First-principles data

Zr3TaSi2 [Fmm2] / r2SCAN / optical reflectivity R at 450 nm 50 % / optical reflectivity R at 550 nm 51 % / optical reflectivity R at 633 nm 55 % / optical reflectivity R at 650 nm 56 %